{"compound": "Ba2SrO3", "space_group": "Immm", "method": "r2SCAN meta-GGA", "theoretical Eg (direct) [eV]": 2.58}
{"compound": "SnGaNi", "space_group": "Pnma", "system": "(010) face, spin polarization neglected", "method": "r2SCAN meta-GGA", "E_surf [J/m^2]": 0.89}
{"compound": "VTiH₄", "space_group": "R-3m", "method": "the RPA on formation and cohesion (on r²SCAN's orbitals)", "remark": "from hcp Ti", "formation energy in the random phase approximation [eV/atom]": -0.27}
{"compound": "ThBaSb₂", "space_group": "R-3m", "method": "r2SCAN meta-GGA", "density ρ [g/cm³]": 6.68, "ΔE vs. competing phases [meV atom⁻¹]": -83, "cohesive energy [eV/atom]": 4.55}
{"compound": "Ba3MgTaNbO9", "space_group": "P3m1", "method": "r2SCAN meta-GGA", "mean atomic volume [A^3/atom]": 13.7}
{"compound": "Ti₂ZrN₃", "space_group": "Immm", "system": "(010) face", "method": "r2SCAN meta-GGA", "E_surf [J/m^2]": 1.46}
{"compound": "TaScC₂", "space_group": "I4₁/amd", "method": "r2SCAN meta-GGA", "B0 [GPa]": 250}
{"compound": "Be₃Co", "space_group": "Fm-3m", "method": "r2SCAN meta-GGA", "B0 [GPa]": 155}